{"compound": "RbVP2S7", "space_group": "C2", "method": "r2SCAN+rVV10 and HSE06", "remark": "signs depend on the cell's orientation", "piezoelectric stress coefficient (e34) [C/m²]": 0.06, "piezoelectric stress coefficient (e36) [C/m²]": -0.01}
{"compound": "Al2BiSb", "space_group": "I-42d", "method": "r2SCAN+rVV10 and r2SCAN", "remark": "signs depend on the cell's orientation", "piezoelectric stress coefficient (e14) [C/m²]": 0.15, "piezoelectric stress coefficient (e36) [C/m²]": 0.15}
{"compound": "K4Al3Si3O12Cl", "space_group": "P-43n", "method": "DFT (r2SCAN)", "remark": "signs depend on the cell's orientation", "piezoelectric stress coefficient (e14) [C/m²]": -0.01}
{"compound": "VMoO5", "space_group": "Cm", "method": "r2SCAN+U and HSE06", "remark": "signs depend on the cell's orientation", "piezoelectric stress coefficient (e31) [C/m²]": -0.64, "piezoelectric stress coefficient (e32) [C/m²]": 0.27, "piezoelectric stress coefficient (e33) [C/m²]": -0.69, "piezoelectric stress coefficient (e35) [C/m²]": 0.47}
{"compound": "LiNbO3-type LiUO3", "method": "r2SCAN+U and HSE06", "remark": "signs depend on the cell's orientation", "piezoelectric stress coefficient (e15) [C/m²]": -0.23, "piezoelectric stress coefficient (e22) [C/m²]": -0.09, "piezoelectric stress coefficient (e31) [C/m²]": -2.88, "piezoelectric stress coefficient (e33) [C/m²]": -3.44}
{"compound": "MnInGaF6", "space_group": "P312", "method": "r2SCAN+U and HSE06", "remark": "signs depend on the cell's orientation", "piezoelectric stress coefficient (e14) [C/m²]": 0.00, "piezoelectric stress coefficient (e22) [C/m²]": -0.33}
{"compound": "Li2ZnGe", "space_group": "F-43m", "method": "DFT (r2SCAN)", "remark": "signs depend on the cell's orientation", "piezoelectric stress coefficient (e14) [C/m²]": -0.91}
{"compound": "Hf2Ni2InSb", "space_group": "I-42d", "method": "DFT (r2SCAN)", "remark": "signs depend on the cell's orientation", "piezoelectric stress coefficient (e14) [C/m²]": 0.07, "piezoelectric stress coefficient (e36) [C/m²]": 0.06}